Simulation summary

crystal & case & method & shortest Sn-Cl distance (centre to ligand) [Å] & longest Sn-Cl distance (centre to ligand) [Å] & Sn-O distance (centre to ligand) [Å] & intrinsic atomic orbital charge on the central Sn [e] & Bader charge on the central Sn [e] \\
\hline
gaseous SnCl2(thf) & thf: tetrahydrofuran & PBE0-D3(BJ) & 2.399 & 2.421 & 2.333 & 0.75 & 1.25 \\